DFT results

Compound	Symmetry	Method	Remark	me* [m₀]
KCsLi2S2	P4mm	DFT (PBEsol)	-	0.35
Zr3GeO8	P-43m	MVS	-	2.35
KBiF4	I41/amd	HSE12s	-	1.09
BeCdZn4S2TeSe3	P1	r2SCAN meta-GGA	-	0.17
Ga2Al2As3Sb	C2	DFT (PBEsol)	-	0.07
SnGe3Se2Te2	Cm	HSE06 hybrid DFT	doubtful	0.21
Fr2RbH3	I4/mmm	DFT (PBEsol)	-	0.41
PbAg2S2	P-3m1	r2SCAN meta-GGA	-	0.19